Formula & Space group & System & Functional & Remark & Result \\
\hline
ClI₅NbRb & P1 & - & HSE06 & doubtful: it includes the strain energy of another functional's geometry & formation energy -0.96 eV per atom \\
Fe5PtPd3Ni & P4mm & - & GGA-PBEsol & - & transverse speed of sound in a polycrystal 2.966 km/s; elastic Debye temperature 421.5 K \\
TaCo2Ni & I-4m2 & (100) surface, 5.4 Å film & HSE06 & - & magnetic moment 0.93 μB per atom \\
Cd₂Mg₂SeTe₃ & C2 & - & HSE06 & - & volume 32.7 Å³ per atom \\
Rb₄KI₅ (rubidium potassium iodide) & Immm & Kᵢ⁰ center, 30-atom cell, from the pure elements & GGA-PBEsol & - & formation energy 1.57 eV \\
rutile stannic oxide & P4₂/mnm & Zr_Sn center, 1 in 8 & r²SCAN & - & lattice constant a 4.782 Å; lattice constant c 3.216 Å; mean distance from the doped site to its 6 nearest neighbours 2.095 Å; change in volume per atom 0.912 % \\
C₂SSbZr₄(11-20) slab & P-6m2 & 5.1 Å film & r2SCAN+SOC & - & density of states within about 0.2 eV of the Fermi level 0.452 states/eV per atom \\
intermetallic Ti₃Co(100) slab & Imm2 & 4.3 Å film & GGA-PBEsol & - & mean distance to the nearest neighbour 2.386 Å; distance between the film's outermost nuclei 3.098 Å; shortest distance between two atoms 2.310 Å \\
AsP₃ & Cm & atomically thin sheet, 2 layers & MVS & - & theoretical band gap 1.44 eV \\
TaNbN (tantalum niobium nitride) & P2₁/m & (010) facet, 4.6 Å film & r²SCAN & - & density of states within about 0.2 eV of the Fermi level 0.643 states/eV per atom \\
intermetallic Cd₃Y₃Au₂Ag & P-62m & - & MACE-MPA-0 (machine-learned potential) & - & volume 23.3 Å³ per atom \\
intermetallic Au₁₂AgIn₃ & Amm2 & Au_In⁰ center (site 2 of 2), 32-atom cell, from the pure elements & HSE06 & doubtful: it includes the strain energy of another functional's geometry & formation energy 0.59 eV \\